crystal	symmetry	theory	result
SnS2	I-42d	r2SCAN+rVV10	V_zz at the Sn nucleus 1.02 ×10²¹ V/m²; Sn quadrupolar asymmetry parameter η_Q 0.00; V_zz at the S nucleus -17.3 ×10²¹ V/m²; S quadrupolar asymmetry parameter η_Q 0.46; magnitude of e²qQ/h at the S site 29.0 MHz; highest S NQR frequency 15.0 MHz
trigonal molybdenum hemicarbide	P3̄1m	r²SCAN	V_zz at the Mo nucleus -6.60 ×10²¹ V/m²; Mo quadrupolar asymmetry parameter η_Q 0.49; magnitude of e²qQ/h at the Mo site 3.51 MHz; highest Mo NQR frequency 1.01 MHz
rhombohedral Ca₂Pd₃Pt	R3̄m	r²SCAN	V_zz at the Ca nucleus 0.16 ×10²¹ V/m²; Ca quadrupolar asymmetry parameter η_Q 0.00; magnitude of e²qQ/h at the Ca site 0.154 MHz; highest Ca NQR frequency 0.033 MHz; V_zz at the Pd nucleus -10.8 ×10²¹ V/m²; Pd quadrupolar asymmetry parameter η_Q 0.10
Ba8PdAu2In	P2/m	r²SCAN	V_zz at the Pd nucleus -4.01 ×10²¹ V/m²; Pd quadrupolar asymmetry parameter η_Q 0.23; magnitude of e²qQ/h at the Pd site 64.0 MHz; highest Pd NQR frequency 19.0 MHz; V_zz at the In nucleus 9.04 ×10²¹ V/m²; In quadrupolar asymmetry parameter η_Q 0.94
Tl2Sn2S3	C2/c	r2SCAN+rVV10	V_zz at the Tl nucleus -9.67 ×10²¹ V/m²; Tl quadrupolar asymmetry parameter η_Q 0.81; V_zz at the Sn nucleus -18.8 ×10²¹ V/m²; Sn quadrupolar asymmetry parameter η_Q 0.63
ZrSnTe	I4/mmm	r²SCAN	V_zz at the Zr nucleus -3.43 ×10²¹ V/m²; Zr quadrupolar asymmetry parameter η_Q 0.00; magnitude of e²qQ/h at the Zr site 14.6 MHz; highest Zr NQR frequency 4.38 MHz; V_zz at the Sn nucleus -18.2 ×10²¹ V/m²; Sn quadrupolar asymmetry parameter η_Q 0.41
Sr3Al3Si2	Cmcm	r²SCAN	V_zz at the Si nucleus 1.18 ×10²¹ V/m²; Si quadrupolar asymmetry parameter η_Q 0.67
Ba2CrF6	Cmce	r2SCAN+U	V_zz at the Ba nucleus 4.79 ×10²¹ V/m²; Ba quadrupolar asymmetry parameter η_Q 0.61; magnitude of e²qQ/h at the Ba site 27.3 MHz; highest Ba NQR frequency 14.5 MHz; V_zz at the Cr nucleus -2.35 ×10²¹ V/m²; Cr quadrupolar asymmetry parameter η_Q 0.38